First-principles data

PtPd3Ge2Si2 (space group Pm)
functional: PET-MAD-S 1.6 (machine-learned potential)
volume per atom: 15.6 Å^3/atom

Fe6GaSn (space group P4/mmm)
functional: DFT-PBEsol
volume per atom: 12.4 Å^3/atom

SnMgO2 (space group P4mm)
functional: DFT (LDA)
volume per atom: 16.5 Å^3/atom

YInAlN3 (space group Imm2)
functional: PET-OMat-S (machine-learned potential)
volume per atom: 12.2 Å^3/atom